DFT results

r²SCAN predicts that rhombohedral Al3B2P3N2 in R3m (remark: doubtful: the result may have an error that comes from the set-up or the analysis) has an average N-site bond length (first coordination sphere) of 1.877 Å.

r²SCAN predicts that monoclinic Ga2InBPN3 in Cm has an average N-site bond length (first coordination sphere) of 1.915 Å.

r²SCAN gives monoclinic Ga2InBN4 in Pm an average N-site bond length (first coordination sphere) of 1.867 Å.

r²SCAN predicts that monoclinic Al4GaBN6 in Cm has an average N-site bond length (first coordination sphere) of 1.840 Å.